Simulation summary

r2SCAN predicts that Al$_{3}$Ti$_{4}$Ta$_{2}$NbO$_{20}$ in Cm has a V/N of 10.3 Å³/atom.
r2SCAN, averaged at 300 K, over all directions predicts that Ba$_{3}$Sn$_{3}$Si$_{2}$O$_{13}$ in P$\bar{6}$2m has a direction-averaged hole mass of 5.25 m_e.